{"formula": "Ru2GdSi2", "sg": "I4/mmm, tetragonal", "xc": "DFT (r2SCAN)", "ε2 at 3 eV excluding the intraband (Drude) term": 11, "ε2 at 5 eV excluding the intraband (Drude) term": 9.4}
{"formula": "Ba4In2Te2Se5", "sg": "P4/mbm", "xc": "r2SCAN+rVV10", "bulk modulus [GPa]": 34}
{"formula": "Rb3CaCd2F9", "sg": "P-3m1", "xc": "DFT (r2SCAN)", "mean atomic volume [Å³/atom]": 17}
{"formula": "La2CoGa2", "sg": "P-1", "xc": "DFT (r2SCAN)", "44 component of the elastic stiffness tensor in Voigt notation [GPa]": 26.8, "55 component of the elastic stiffness tensor in Voigt notation [GPa]": 35.2, "66 component of the elastic stiffness tensor in Voigt notation [GPa]": 18.1, "14 component of the elastic stiffness tensor in Voigt notation [GPa]": -0.1, "15 component of the elastic stiffness tensor in Voigt notation [GPa]": -6.2, "16 component of the elastic stiffness tensor in Voigt notation [GPa]": -6.6}
{"formula": "Ba2AlNbO6 (barium aluminum niobate)", "sg": "R-3m, rhombohedral", "xc": "DFT (r2SCAN)", "mean atoms-in-molecules (AIM) basin volume for Ba [Å³]": 21.7, "mean atoms-in-molecules (AIM) basin volume for Al [Å³]": 3.3, "mean atoms-in-molecules (AIM) basin volume for Nb [Å³]": 8.8, "mean atoms-in-molecules (AIM) basin volume for O [Å³]": 13.2}
{"formula": "Al7Ni2Ca3", "sg": "R-3m, rhombohedral", "xc": "DFT (r2SCAN)", "plasma energy ħω_p [eV]": 4.22, "RMS Fermi velocity [×10⁵ m/s]": 5.17, "ρ0 × λ [×10⁻¹⁶ Ω m²]": 15.0, "minimum unscreened plasma frequency [eV]": 3.78, "maximum plasma frequency [eV]": 4.42, "resistivity scaling figure of merit ρλ for the best axis [×10⁻¹⁶ Ω m²]": 13.9}
{"formula": "Li2Cr(PO4)2", "sg": "Cc", "xc": "r2SCAN+U", "mean atoms-in-molecules (AIM) basin volume for Li [Å³]": 3.4, "mean atoms-in-molecules (AIM) basin volume for Cr [Å³]": 6.8, "mean atoms-in-molecules (AIM) basin volume for P [Å³]": 2.8, "mean atoms-in-molecules (AIM) basin volume for O [Å³]": 16.0}
{"formula": "AlGa2V8", "sg": "C2/m, monoclinic", "xc": "DFT (r2SCAN)", "46 component of the elastic stiffness tensor in Voigt notation [GPa]": 28.6}